Computed values

According to PBEsol, the Ga_Au defect (7-fold site) in Au4Sn2Sb in No. 11 (1 in every 16 substituted) has an energy of substitution of 0.22 eV.

According to PBEsol, a (100) surface slab of WCo3 (thickness ≈ 8 Å, indexed as {0001} in the underlying hexagonal cell, Cu substituted for the outermost Co) has an E_vac − EF of 5.11 eV.

According to WC, the Hf_Zr defect (13-fold site) in Zr6CoSn2 in No. 189 (1 in every 18 substituted) has a near-Fermi-level density of states (DOS, window half-width ≈ 0.4 eV) of 1.058 states/eV per atom.

At the HSE06 level, the neutral Zr_Al defect in Zr6Al2P in No. 157 (relative to the pure elements, supercell of 54 atoms) (remark: doubtful: it includes the strain energy of another functional's geometry) shows a defect formation energy of 1.86 eV.

According to r2SCAN+D3(BJ)-ATM, the Sc4ZrAg5 (110) surface in No. 123 (7.1 Å thick film) has a surface energy of 1.45 J/m2.

At the HISS level, the VMo2 (001) surface in No. 11 (14.9 Å thick film) (remark: doubtful: it includes the strain energy of another functional's geometry) shows a surface energy of 3.29 J/m2.

According to r2SCAN, the Sr_Ba defect in BaPd2InAl in No. 67 (1 in every 6 substituted) has an energy of substitution of -0.23 eV.

At the r2SCAN+rVV10 level, a neutral Ni vacancy in WRu2Ni in P4/mmm (32-atom cell) shows a near-Fermi-level density of states (DOS, window half-width ≈ 0.4 eV) of 0.703 states/eV per atom.

According to LDA, the Sn_Al defect (next to 8 Al and 4 W) in W2RuAl5 in No. 123 (1 in every 20 substituted) has a near-Fermi-level density of states (DOS, window half-width ≈ 0.4 eV) of 0.650 states/eV per atom.

At the r2SCAN level, the CaF2-type iron disilicide (110) surface (7.6 Å thick film) shows a near-Fermi-level density of states (DOS, window half-width ≈ 0.2 eV) of 0.667 states/eV per atom.

According to r2SCAN, Ba substituting for Cs in Cs2PdH2 in I4/mmm (1 in 10) has a lattice parameter a of 4.462 Å, a length of lattice vector c of 13.33 Å, an average bond length at the dopant site (5 nearest neighbors) of 2.909 Å and a ΔV_atom/V_atom of -1.744 %.

According to vdW-DF-C09, Ti12Sn3Pb in No. 44 has a near-Fermi-level density of states (DOS, window half-width ≈ 0.4 eV) of 1.177 states/eV per atom.

At the r2SCAN level, the (110) surface of Co2P2O7 in C2/m (15.0 Å film) (remark: doubtful: the cell isn't fully relaxed) shows a total magnetic moment per atom of 0.55 Bohr magnetons per atom.

According to r2SCAN, the Pt2CuIn4 (10-11) surface in No. 166 (3.7 Å thick film) has a surface energy of 0.80 J/m2.

According to SG4, Zr4NbPd3 in No. 123 has a near-Fermi-level density of states (DOS, window half-width ≈ 0.2 eV) of 1.150 states/eV per atom.

According to SCAN0, BeY3CrS7 in No. 173 (remark: not the ground state) has a calculated largest energy gap near the Fermi level of 2.889 eV, a calculated HOMO-LUMO energy gap ΔEHL of 2.889 eV and a maximum site-projected spin moment of 3.037 Bohr magnetons.

At the PBEsol level, the neutral V_Pd defect (site 4 of 4) in Pd13Tl9 in No. 164 (44-atom supercell, Tl-rich conditions) shows a defect formation energy of 0.09 eV.

At the N12 level, the neutral Ti_Al defect (next to 5 Al, 8 Co and 1 Ti) in TiCo5Al4 in No. 123 (cell size N_atoms = 40) shows a near-Fermi-level density of states (DOS, window half-width ≈ 0.4 eV) of 0.673 states/eV per atom, a spin polarisation of the electronic states near the Fermi level of 1.14 % and a maximum site-projected spin moment of 0.179 Bohr magnetons.

At the r2SCAN level, CdZn3SeTe3 in No. 160 shows a lattice parameter a of 4.328 Å and a length of lattice vector c of 42.35 Å.

At the r2SCAN level, LaTiSi in No. 129 shows a near-Fermi-level density of states (DOS, window half-width ≈ 0.4 eV) of 1.123 states/eV per atom.

According to r2SCAN, La3AlO in No. 221 has a bulk modulus B of 71 GPa.

At the r2SCAN+SOC level, the NbPtCu (11-20) surface in No. 187 (8.6 Å thick film) (remark: doubtful: it includes the strain energy of another functional's geometry) shows a surface energy of 2.41 J/m2.

According to r2SCAN, the (010) facet of scrutinyite (lead(IV) oxide) (11.9 Å thick film) has a surface energy of 1.06 J/m2.

At the r2SCAN level, the Co2Pd3Ni (11-20) surface in No. 156 (3.9 Å thick film) shows a surface energy of 1.95 J/m2.

At the PBEsol level, the neutral Te_i defect in InGeGaTe3 in No. 156 (cell size N_atoms = 24) shows a near-Fermi-level density of states (DOS, window half-width ≈ 0.4 eV) of 0.365 states/eV per atom.

At the LDA level, a (10-11) surface slab of W3Te4 (ca. 14 Å thick, outermost tellurium exchanged for selenium) shows a calculated band gap of 0.00 eV.

At the PBEsol level, CaNiCuSi2 in No. 119 shows a near-Fermi-level density of states (DOS, window half-width ≈ 0.4 eV) of 0.478 states/eV per atom.

According to r2SCAN+D3(BJ), an atomically thin sheet of Ca2HgBr6 in No. 12 (3 layers thick) (remark: doubtful) has a harmonic average of the effective mass of holes over crystal directions of 0.878 mₑ.

At the HISS level, the CrRu2Zn (110) surface in No. 123 (8.1 Å thick film) shows a calculated band gap of 0.00 eV.

At the r2SCAN+SOC level, Ta4WMo5 in No. 123 shows a calculated band gap of 0.00 eV.

At the OFR2 level, FePd6Cu2 in Fmmm shows a near-Fermi-level density of states (DOS, window half-width ≈ 0.4 eV) of 0.755 states/eV per atom, a spin polarisation of the electronic states near the Fermi level of -24.20 % and a maximum site-projected spin moment of 3.315 Bohr magnetons.

According to r2SCAN+SOC, a neutral Ge vacancy (9-fold site) in TiTaGe in P31m (27-atom cell) has a near-Fermi-level density of states (DOS, window half-width ≈ 0.4 eV) of 0.578 states/eV per atom.